First-principles data

In1 Mg2 Pd3 Y3 (Amm2, no. 38) / r2SCAN meta-GGA / EFG tensor eigenvalue V_zz for Mg: 0.58 ×10²¹ V/m² / EFG asymmetry (Mg): 0.44 / unsigned quadrupole coupling constant (QCC) of Mg: 2.79 MHz / max. NQR freq. (Mg): 0.807 MHz / EFG tensor eigenvalue V_zz for In: 4.86 ×10²¹ V/m² / EFG asymmetry (In): 0.72
Ge2 Pd1 Pt2 Y1 (P-3m1, no. 164) / r2SCAN meta-GGA / EFG tensor eigenvalue V_zz for Ge: 10.1 ×10²¹ V/m² / EFG asymmetry (Ge): 0.00 / unsigned quadrupole coupling constant (QCC) of Ge: 47.8 MHz / max. NQR freq. (Ge): 7.97 MHz
SrLaPd (Cmcm) / r2SCAN+rVV10 / EFG tensor eigenvalue V_zz for Sr: 4.15 ×10²¹ V/m² / EFG asymmetry (Sr): 0.81 / unsigned quadrupole coupling constant (QCC) of Sr: 30.6 MHz / max. NQR freq. (Sr): 4.82 MHz / EFG tensor eigenvalue V_zz for La: 8.37 ×10²¹ V/m² / EFG asymmetry (La): 0.06
Au2 Ga1 La8 (C2/m, no. 12) / r2SCAN meta-GGA / EFG tensor eigenvalue V_zz for Ga: -3.97 ×10²¹ V/m² / EFG asymmetry (Ga): 0.99 / unsigned quadrupole coupling constant (QCC) of Ga: 16.4 MHz / max. NQR freq. (Ga): 9.45 MHz
Fe3 Si2 Sr1 (P63/mmc, no. 194) / r2SCAN meta-GGA / EFG tensor eigenvalue V_zz for Sr: -4.33 ×10²¹ V/m² / EFG asymmetry (Sr): 0.00 / unsigned quadrupole coupling constant (QCC) of Sr: 31.9 MHz / max. NQR freq. (Sr): 5.32 MHz / EFG tensor eigenvalue V_zz for Si: 0.49 ×10²¹ V/m² / EFG asymmetry (Si): 0.00
ThMo6S8 (R-3) / r2SCAN meta-GGA / EFG tensor eigenvalue V_zz for Th: -29.6 ×10²¹ V/m² / EFG asymmetry (Th): 0.00 / unsigned quadrupole coupling constant (QCC) of Th: 2226 MHz / max. NQR freq. (Th): 668 MHz / EFG tensor eigenvalue V_zz for Mo: 3.14 ×10²¹ V/m² / EFG asymmetry (Mo): 0.98
Bi2 La1 Sb1 (P4/mmm, no. 123) / r2SCAN+rVV10 / EFG tensor eigenvalue V_zz for La: 3.63 ×10²¹ V/m² / EFG asymmetry (La): 0.00 / unsigned quadrupole coupling constant (QCC) of La: 18.1 MHz / max. NQR freq. (La): 3.87 MHz / EFG tensor eigenvalue V_zz for Bi: 58.9 ×10²¹ V/m² / EFG asymmetry (Bi): 0.09
Al4 Ca3 Ga4 (Immm, no. 71) / r2SCAN meta-GGA / EFG tensor eigenvalue V_zz for Al: -1.35 ×10²¹ V/m² / EFG asymmetry (Al): 0.93 / unsigned quadrupole coupling constant (QCC) of Al: 4.77 MHz / max. NQR freq. (Al): 1.28 MHz